At the PBEsol level, LiVO2 [R-3m] (-3% uniaxial strain along [0001], other dimensions held) shows a near-Fermi-level density of states (DOS, window half-width ≈ 0.2 eV) of 0.508 states/eV per atom, a ⟨v$_F$⟩ of 2.894 10⁵ m/s, a strain energy of 7.142 meV atom⁻¹ and an applied uniaxial stress (σ > 0 for tension) of -8.917 GPa.